Computed values

Compound & Symmetry & Method & Remark & Energy of mixing ΔE_mix (reference states: SiO2 and GeO2, both in space group P6222) [meV/atom] \\
\hline
Si2GeO6 & C222 & rigid-ion Morse (force field) & doubtful: the cell and its end members may not have kept one structure & 7.223 \\